{"compound": "AlCu2Ag2", "space_group": "Immm", "method": "GGA-PBE", "E_f [eV/atom]": 0.01}